Calculated properties

Calculations on Ag4Si in Cmmm, No. 65 with HSE03 yield a calculated E_gap of 0.00 eV.

With DFT-HSE06, we obtain for TaAl2 in P6/mmm, No. 191 a minimum optical phonon frequency ω_min at the Γ point (imaginary modes negative) of 126.1 cm⁻¹.

With DFT-PBEsol, we obtain for NbVN in P31m an atomic volume of 11.7 Å³ per atom.

With DFT-r2SCAN, we obtain for Be3Mg2CdSe6 in C2 an ε(0) of 8.3.

Calculations on TaMoCoPt in Pmmm, No. 47 with SCAN+rVV10 yield a N(E) within ~0.2 eV of E_F of 0.455 states/eV per atom and a mean Fermi velocity ⟨v_F⟩ of 6.104 10⁵ m/s.

Calculations on LiCaCoH6 in F-43m (+1% biaxial strain in the (110) plane) with DFT-PBEsol yield a minimum optical phonon frequency ω_min at the Γ point (imaginary modes negative) of 186.2 cm⁻¹, an average electronic part of the relative permittivity of 4.546 and a n_avg (long-wavelength limit, mean over directions) of 2.132.

Calculations on HfPt2S2Se4 in Cm, No. 8 with r²SCAN+D3(BJ) yield a formation energy from the elements of -0.84 eV atom⁻¹.

Calculations on MgNiP in I4/mmm, No. 139 with DFT-PBEsol yield a minimum optical phonon frequency ω_min at the Γ point (imaginary modes negative) of 157.7 cm⁻¹, a phonon resistivity ρ_ph perpendicular to c at T = 300 K of 8.716 μΩ cm, an e-ph resistivity at 300 K (I ∥ c) of 24.87 μΩ cm, an electron-phonon coupling strength λ of 0.168 and an electronic mean free path ℓ at 300 K of 17.00 nm.